Computed values

## orthorhombic CuS2 (Pnnm)
r2SCAN meta-GGA results
net spin moment: 0.0 μ_B/atom

## tetragonal SrNi2 (P4/nmm)
DFT (PBE) results
net spin moment: 0.0 μ_B/atom

## cubic LiMoO3 (Im-3)
r2SCAN meta-GGA results
net spin moment: 0.0 μ_B/atom

## monoclinic ordered Na0.5Li0.5As (P21/c)
r2SCAN meta-GGA results
net spin moment: 0.0 μ_B/atom

## monoclinic TlGeClF2 (P21/m)
DFT (PBE) results
net spin moment: 0.0 μ_B/atom

## NaTlB2S6 (P-1)
r2SCAN+rVV10 results
net spin moment: 0.0 μ_B/atom

## Cs2AuBi (Cmcm)
r2SCAN+rVV10 results
net spin moment: 0.0 μ_B/atom

## tetragonal CdIn2Te4 (I4/m)
r2SCAN+rVV10 results
net spin moment: 0.0 μ_B/atom

## tetragonal CuAlGeTe4 (I-4)
r2SCAN+rVV10 results
net spin moment: 0.0 μ_B/atom

## NaCuS (P-6m2)
r2SCAN+rVV10 results
net spin moment: 0.0 μ_B/atom

## KHf2S4 (P2/m)
r2SCAN+rVV10 results
net spin moment: 0.0 μ_B/atom

## La2RuAl3 (R-3m)
DFT (PBE) results
net spin moment: 0.0 μ_B/atom